Calculated properties

With PBEsol on HSE06 geometries, we obtain for substitutional Ir on the Si site in alpha-quartz silicon dioxide (P3₂21) (charge 0, spin 3/2, about C1 symmetry, nucleus: Si with 4 O at 1.61 to 1.62 Å, 3.19 Å from the atom with the most spin) (remark: the isotropic part lacks core polarization) a ²⁹Si a_iso of -5.14 MHz and a ²⁹Si anisotropic hyperfine parameter b (with A∥ = a + 2b) of -0.78 MHz. Calculations on substitutional Mn on the Si site in 4H-carborundum (4H polytype, charge -2, spin 5/2, on the hexagonal site of Si, about C3v symmetry, nucleus: Si with 4 C at 1.82 to 1.90 Å, 3.08 Å from the atom with the most spin, mean of 9 alike) with PBEsol on HSE06 geometries (remark: the isotropic part lacks core polarization) yield a ²⁹Si a_iso of -6.77 MHz and a ²⁹Si anisotropic hyperfine parameter b (with A∥ = a + 2b) of -0.42 MHz. Calculations on a Ga–Ga defect pair (Ga_Si–Ga_Si) in elemental silicon-I (charge -1, spin 1/2, about D3d symmetry, nucleus: Si with 4 Si at 2.35 to 2.36 Å, 7.61 Å from the atom with the most spin, mean of 6 alike) with HSE06 hybrid DFT (remark: the isotropic part lacks core polarization) yield a ²⁹Si a_iso of -2.52 MHz and a ²⁹Si anisotropic hyperfine parameter b (with A∥ = a + 2b) of -0.89 MHz. With r2SCAN on HSE06 geometries, we obtain for substitutional Sb on the N site in β-trisilicon tetranitride (charge -3, spin 1/2, on the N site with 3 Si at a mean 1.74 Å, about C1 symmetry, nucleus: Si with 4 N at 1.71 to 1.82 Å, 2.69 Å from the atom with the most spin) (remark: this charge is never the stable one; the isotropic part lacks core polarization) a ²⁹Si a_iso of -13.1 MHz and a ²⁹Si anisotropic hyperfine parameter b (with A∥ = a + 2b) of -5.07 MHz.